Simulation summary

With r²SCAN, we obtain for CoNiAgSb4 (C2/m) (-0.5% biaxial strain in the (010) plane) a unit-cell parameter a of 18.61 angstrom, a lattice parameter b of 4.254 angstrom, a lattice parameter c of 7.309 angstrom, a theoretical density of 8.243 g/cc, a mean nearest-neighbour distance of 2.639 angstrom and a shortest Co–X distance (X in the first shell) of 2.573 angstrom.
With GGA-PBEsol, we obtain for AgAlGeS4 (I-4) (-1% uniaxial strain along [001]) a unit-cell parameter a of 5.621 angstrom, a lattice parameter c of 9.713 angstrom, a theoretical density of 3.633 g/cc, a mean nearest-neighbour distance of 2.280 angstrom, a shortest S–X distance (X in the first shell) of 2.239 angstrom and a longest center-to-vertex distance in the S coordination polyhedron of 2.495 angstrom.
Calculations on Cd₃SbI₃ (Pm) with r²SCAN yield a unit-cell parameter a of 7.667 angstrom, a lattice parameter b of 4.765 angstrom, a lattice parameter c of 7.975 angstrom, a theoretical density of 4.788 g/cc, a mean nearest-neighbour distance of 2.813 angstrom and a conventional-cell β of 91.52 degrees.
With r²SCAN, we obtain for SnGe4Se5 (Immm) (+2% uniaxial strain along [001]) a unit-cell parameter a of 3.986 angstrom, a lattice parameter b of 5.708 angstrom, a lattice parameter c of 20.62 angstrom, a theoretical density of 5.693 g/cc, a mean nearest-neighbour distance of 2.787 angstrom and a shortest Se–X distance (X in the first shell) of 2.761 angstrom.
Calculations on Sc₂S₃ (discandium trisulfide) (R-3m) with HSE06+D3 yield a unit-cell parameter a of 3.711 angstrom, a lattice parameter c of 28.37 angstrom, a theoretical density of 2.739 g/cc and a mean nearest-neighbour distance of 2.517 angstrom. Experimentally, Sc2S3 (orthorhombic, Fddd) has a density of 2.91 g/cm³ (298 K).
With r²SCAN, we obtain for Pb₃Sn₂Se₅ (I4/mmm) (under biaxial strain of +0.5% in the (001) plane) a unit-cell parameter a of 4.349 angstrom, a lattice parameter c of 30.57 angstrom, a theoretical density of 7.203 g/cc, a mean nearest-neighbour distance of 3.022 angstrom, a shortest Se–X distance (X in the first shell) of 2.992 angstrom and a longest center-to-vertex distance in the Se coordination polyhedron of 3.142 angstrom.
Calculations on Ti₂Sn (P6₃/mmc) (-3% axial strain in the [11-20] direction) with r²SCAN yield a unit-cell parameter a of 4.749 angstrom, a lattice parameter c of 5.642 angstrom, a theoretical density of 6.617 g/cc, a mean nearest-neighbour distance of 2.742 angstrom, a shortest Sn–X distance (X in the first shell) of 2.703 angstrom and a longest center-to-vertex distance in the Sn coordination polyhedron of 3.114 angstrom. When unstrained Ti2Sn (hP6, P63/mmc) is measured, a = 4.65 Å.
Calculations on Au₂GaSn₂ (Cmc2₁) (+1.2% axial strain in the [010] direction) with r²SCAN yield a unit-cell parameter a of 4.281 angstrom, a lattice parameter b of 13.18 angstrom, a lattice parameter c of 8.562 angstrom, a theoretical density of 9.641 g/cc, a mean nearest-neighbour distance of 2.685 angstrom and a shortest Ga–X distance (X in the first shell) of 2.628 angstrom.
With GGA-PBEsol, we obtain for NbSn₂PtTe₇Se (Pm) a unit-cell parameter a of 5.753 angstrom, a lattice parameter b of 8.000 angstrom, a lattice parameter c of 7.281 angstrom, a theoretical density of 7.421 g/cc, a mean nearest-neighbour distance of 2.699 angstrom and a conventional-cell β of 90.04 degrees.
Calculations on C₂H₁₂Ga₂N₂ (P2₁/c) (2 GPa) with r²SCAN+D3(BJ) yield a unit-cell parameter a of 4.832 angstrom, a lattice parameter b of 6.913 angstrom, a lattice parameter c of 9.805 angstrom, a theoretical density of 2.278 g/cc, a mean nearest-neighbour distance of 1.225 angstrom and a shortest Ga–X distance (X in the first shell) of 1.558 angstrom.
Calculations on RuCo₄Ni₅ (P3m1) with GGA-PBEsol yield a unit-cell parameter a of 2.499 angstrom, a lattice parameter c of 19.95 angstrom, a theoretical density of 9.698 g/cc and a mean nearest-neighbour distance of 2.445 angstrom.
Calculations on Cu2InBSe4 (C2) with r²SCAN yield a unit-cell parameter a of 7.799 angstrom, a lattice parameter b of 10.83 angstrom, a lattice parameter c of 5.515 angstrom, a theoretical density of 5.730 g/cc and a mean nearest-neighbour distance of 2.240 angstrom.
Calculations on C₁₂H₉NOS₂ (P2₁/c) (2 GPa) with r²SCAN+D3(BJ) yield a unit-cell parameter a of 6.692 angstrom, a lattice parameter b of 6.704 angstrom, a lattice parameter c of 21.31 angstrom, a theoretical density of 1.719 g/cc, a mean nearest-neighbour distance of 1.202 angstrom and a shortest H–X distance (X in the first shell) of 1.072 angstrom.
Calculations on FeSbTe (P2₁/c) with HSE yield a unit-cell parameter a of 6.431 angstrom, a lattice parameter b of 6.345 angstrom, a lattice parameter c of 6.452 angstrom, a theoretical density of 8.499 g/cc, a mean nearest-neighbour distance of 2.506 angstrom and a conventional-cell β of 115.0 degrees. Measurements on it find a density of 7.97 g/cm³ (arsenopyrite type, 298 K, X-ray density).
With r²SCAN, we obtain for Rh₃Co₄Ni (Pmm2) a unit-cell parameter a of 2.614 angstrom, a lattice parameter b of 4.165 angstrom, a lattice parameter c of 8.923 angstrom, a theoretical density of 10.31 g/cc and a mean nearest-neighbour distance of 2.523 angstrom.
With r²SCAN, we obtain for VTiSi₄ (F222) a unit-cell parameter a of 4.662 angstrom, a lattice parameter b of 8.085 angstrom, a lattice parameter c of 8.416 angstrom, a theoretical density of 4.421 g/cc, a mean nearest-neighbour distance of 2.487 angstrom and a shortest V–X distance (X in the first shell) of 2.512 angstrom.
Calculations on Cd₃Hg₄Se₂Te₅ (R3m) with r²SCAN yield a unit-cell parameter a of 4.566 angstrom, a lattice parameter c of 78.10 angstrom, a theoretical density of 6.837 g/cc and a mean nearest-neighbour distance of 2.769 angstrom.
With GGA-PBEsol, we obtain for Rb₂CrCl₂Br₂ (I4/mmm) (alternating spin-up and spin-down (001) planes) a unit-cell parameter a of 4.971 angstrom, a lattice parameter c of 16.57 angstrom, a theoretical density of 3.679 g/cc and a mean nearest-neighbour distance of 2.760 angstrom.
Calculations on Li₇Au₂ (P-31m) with r²SCAN yield a unit-cell parameter a of 5.076 angstrom, a lattice parameter c of 6.815 angstrom, a theoretical density of 4.833 g/cc and a mean nearest-neighbour distance of 2.695 angstrom.
With r²SCAN+D3(BJ), we obtain for Se (elemental selenium) (R-3m) a unit-cell parameter a of 3.401 angstrom, a lattice parameter c of 15.61 angstrom, a theoretical density of 5.032 g/cc, a mean nearest-neighbour distance of 2.155 angstrom, a shortest Se–X distance (X in the first shell) of 2.155 angstrom and a longest center-to-vertex distance in the Se coordination polyhedron of 2.155 angstrom. As measured, Se (phase not stated) has a density of 4.79 g/cm³ (one of several solid forms).
Calculations on Sr₂Ca₄SeTe₅ (C2/m) (-1% axial strain in the [010] direction) with HSE yield a unit-cell parameter a of 7.876 angstrom, a lattice parameter b of 13.48 angstrom, a lattice parameter c of 7.871 angstrom, a theoretical density of 4.429 g/cc, a mean nearest-neighbour distance of 3.136 angstrom and a shortest Te–X distance (X in the first shell) of 3.154 angstrom.
With GGA-PBEsol, we obtain for La₂FeIr₄Ge₃ (P-4m2) (remark: not the ground state) a unit-cell parameter a of 4.193 angstrom, a lattice parameter c of 10.26 angstrom, a theoretical density of 12.16 g/cc and a mean nearest-neighbour distance of 2.617 angstrom.
Calculations on Y3ScO6 (R3) (+0.8% uniaxial strain along [0001]) with HSE yield a unit-cell parameter a of 5.647 angstrom, a lattice parameter c of 14.92 angstrom, a theoretical density of 4.928 g/cc, a mean nearest-neighbour distance of 2.166 angstrom, a shortest Sc–X distance (X in the first shell) of 2.101 angstrom and a longest center-to-vertex distance in the Sc coordination polyhedron of 2.196 angstrom.
With r²SCAN, we obtain for In3B2As5 (Imm2) (+3% biaxial strain in the (100) plane) a unit-cell parameter a of 3.811 angstrom, a lattice parameter b of 19.98 angstrom, a lattice parameter c of 5.947 angstrom, a theoretical density of 5.433 g/cc, a mean nearest-neighbour distance of 2.308 angstrom and a shortest As–X distance (X in the first shell) of 2.135 angstrom.